[GW (G0W0 from r2SCAN)] 15R-zinc sulfide, +1.2% uniaxial strain along [11-20]: computed E_gap = 3.54 eV; vs experiment: unstrained ZnS (phase not stated): band gap 3.6 eV (bulk)
[HSE06 hybrid DFT] tetragonal La₂Cu in I4/mcm: computed E_gap = 0.00 eV
[B3PW91] trigonal SrSn₂Te₃ in P3̄m1: computed E_gap = 1.46 eV
[HSE06 hybrid DFT] monoclinic Bi₂InO₄F in C2/m: computed E_gap = 3.42 eV
[HSE06 hybrid DFT] tetragonal Fe₂PtPd in P4/mmm, +0.8% biaxial strain in the (001) plane: computed E_gap = 0.00 eV
[TM] rhombohedral HgInPTe in R3m, on the lattice of HgInPSe (remark: doubtful: the gap is so narrow that the bands may be crossed or inverted): computed E_gap = 0.11 eV
[HSE06 hybrid DFT] monoclinic Cd₂Zn₄SOTe₄ in C2: computed E_gap = 0.98 eV
[HSE06 hybrid DFT] tetragonal BeGaAlSe₄ in I4̄, -1.6% biaxial strain in the (001) plane: computed E_gap = 2.91 eV
[HSE06 hybrid DFT] monoclinic Cs₃LaSc₂S₆ in Cm: computed E_gap = 3.07 eV
[r2SCAN0] tetragonal Ga₂S₂Te in I4₁md: computed E_gap = 4.02 eV
[DD-RSH-CAM] rhombohedral ordered ZnS₀.₅Se₀.₅ in R3m, -1% biaxial strain in the (0001) plane: computed E_gap = 3.09 eV
[SCAN0] hexagonal magnesium boron nitride, at 12 GPa: computed E_gap = 3.65 eV
[r2SCAN+D3(BJ)-ATM] rhombohedral Hg₅SSeTe₃ in R3m: computed E_gap = 0.00 eV
[HSE06 hybrid DFT] cubic NbCo₄Al in F4̄3m, +0.75% uniaxial strain along [001]: computed E_gap = 0.00 eV
[N12] tetragonal W₂Co in I4/mcm: computed E_gap = 0.00 eV
[HSE06 hybrid DFT] orthorhombic Ba₄TeSeH₄ in Cmmm: computed E_gap = 2.71 eV
[rVV10] Cu2SnCl6 in R3, -3% biaxial strain in the (0001) plane: computed E_gap = 0.33 eV
[OFR2] trigonal CdZn₃S₃Te in P3m1, at 2 GPa: computed E_gap = 0.40 eV
[HSE06 hybrid DFT] In4GaAs4Sb in I-4m2, -0.75% biaxial strain in the (001) plane: computed E_gap = 0.23 eV
[TASK] orthorhombic ordered Rb₀.₇₅K₀.₂₅I in Cmmm: computed E_gap = 7.05 eV
[HSE06 hybrid DFT] rhombohedral ordered GaP₀.₈₇₅As₀.₁₂₅ in R3m, on the lattice of Al8P7As: computed E_gap = 2.05 eV
[HISS] SrRu2Ge2 in I4/mmm: computed E_gap = 0.00 eV
[PBEsol+D3(BJ)] cubic Ba₂MgH₆ in Fm3̄m: computed E_gap = 2.25 eV
[HSE06 hybrid DFT] Ba2InGaO5 in Ima2: computed E_gap = 3.00 eV
[DFT (PBEsol)] orthorhombic K₂Li₂HfTe₄ in C222: computed E_gap = 1.58 eV
[HSE06 hybrid DFT] cubic RhBiSe in P2₁3: computed E_gap = 0.72 eV
[r2SCAN+D4] gahnite (zinc aluminate): computed E_gap = 4.83 eV
[r2SCAN+D3(BJ)] Hf2SnS4Se2 in P-3m1, +3.6% shear strain between [0001] and [1-100]: computed E_gap = 0.80 eV
[HSE06 hybrid DFT] Zr3BN in R32: computed E_gap = 0.00 eV
[MS2] cubic Ba₃La in Fm3̄m: computed E_gap = 0.00 eV
[PBEsol+DMFT] monoclinic vanadium pentasulfide in C2/c: computed E_gap = 0.00 eV
[HSEsol] rhombohedral Ga₂Al₃P₃As₂ in R3m, +1% biaxial strain in the (0001) plane, other dimensions held: computed E_gap = 1.88 eV